Calculated properties

Calculations on rhombohedral ZrH2S (#160) (spin-unpolarized) with r2SCAN meta-GGA yield a calculated electronic band gap of 0.47 eV.

Calculations on tetragonal SrI2 (#136) with HSE06 hybrid DFT yield a calculated electronic band gap of 4.83 eV.

With HSE06 hybrid DFT, we obtain for triclinic SnHg2Ag3CsAs4Te2Se10 (#1) a calculated electronic band gap of 1.27 eV.

Calculations on monoclinic Sn2TeSe (#4) with r2SCAN+rVV10 yield a calculated electronic band gap of 0.76 eV.

Calculations on orthorhombic Cd2MgSrO4 (#31) with HSE06 hybrid DFT yield a calculated electronic band gap of 2.81 eV.

With HSE06 hybrid DFT, we obtain for cubic PtScP (#216) a calculated electronic band gap of 0.68 eV.

Calculations on CuZn2Au3Si2Te8 (P-4) with HSE06 hybrid DFT yield a calculated electronic band gap of 0.90 eV.

Calculations on cubic LuC (#225) with r2SCAN meta-GGA yield a calculated electronic band gap of 0.00 eV.

With HSE06 hybrid DFT, we obtain for monoclinic Bi4Al3InNa2K2Sb12 (#6) a calculated electronic band gap of 0.69 eV.

Calculations on orthorhombic CrNdSe3 (#62) with r2SCAN meta-GGA (remark: 4f levels left out) yield a calculated electronic band gap of 0.34 eV.

With HSE06 hybrid DFT, we obtain for monoclinic Mo3Si4As4Se2S6 (#8) a calculated electronic band gap of 1.56 eV.

With G0W0 with spin-orbit coupling, we obtain for LuBr3 (R-3c) a calculated electronic band gap of 6.15 eV.

Calculations on tetragonal BeZnS2 (#122) with HSE06 hybrid DFT yield a calculated electronic band gap of 4.12 eV.

Calculations on KSc2Te4 (R-3m) with r2SCAN meta-GGA yield a calculated electronic band gap of 0.00 eV.

Calculations on monoclinic Al4Ga3TlI16 (#3) with HSE06 hybrid DFT yield a calculated electronic band gap of 3.87 eV.

Calculations on monoclinic LiNaSi2 (#15) with HSE06 hybrid DFT yield a calculated electronic band gap of 0.92 eV.

Calculations on monoclinic Cu2OF2 (#15) with HSE06 hybrid DFT yield a calculated electronic band gap of 3.84 eV.

Calculations on cinnabar-type HgSe (#154) with DD-r2SCANH with spin-orbit coupling yield a calculated electronic band gap of 1.64 eV. In the lab, HgSe (F-43m) shows a band gap of 0.0 eV (zero-gap material).

With r2SCAN meta-GGA, we obtain for hexagonal BeZr4B7 (#191) a calculated electronic band gap of 0.00 eV.

With r2SCAN meta-GGA, we obtain for monoclinic Pt4TiZr2Hf (#6) a calculated electronic band gap of 0.00 eV.

With r2SCAN meta-GGA, we obtain for CsNaBi (I4/mmm) a calculated electronic band gap of 0.00 eV.

With DD-r2SCANH with spin-orbit coupling, we obtain for orthorhombic RbSi3As3 (#31) a calculated electronic band gap of 1.64 eV.

With r2SCAN meta-GGA, we obtain for Hf5N2 (C2/c) a calculated electronic band gap of 0.00 eV.

Calculations on cubic LiF (#225) with DD-r2SCANH yield a calculated electronic band gap of 15.86 eV. As measured, LiF (Fm-3m) has a band gap of 13.7 eV (single crystal, direct).

Calculations on SrCu2O4 (Cmmm) with HSE06 hybrid DFT yield a calculated electronic band gap of 2.49 eV.

With DD-r2SCANH with spin-orbit coupling, we obtain for trigonal Be3MgGeN4 (#156) a calculated electronic band gap of 3.26 eV.

With r2SCAN+rVV10, we obtain for Mg6Nb2Zn (P4/nmm) a calculated electronic band gap of 0.00 eV.

Calculations on orthorhombic In5As3Se3 (#25) with HSE06 hybrid DFT yield a calculated electronic band gap of 0.87 eV.

With HSE06 hybrid DFT, we obtain for PtGe2O6 (P42/mnm) a calculated electronic band gap of 3.37 eV.

Calculations on orthorhombic Mg2CuK3Si2O8 (#29) with HSE06 hybrid DFT yield a calculated electronic band gap of 3.73 eV.

With r2SCAN meta-GGA, we obtain for trigonal AlHg2RbTe4 (#152) a calculated electronic band gap of 1.41 eV.

With HSE06 hybrid DFT, we obtain for monoclinic Ta2HfMg3Nd2La2Ba2O18 (#14) (remark: 4f levels left out) a calculated electronic band gap of 5.81 eV.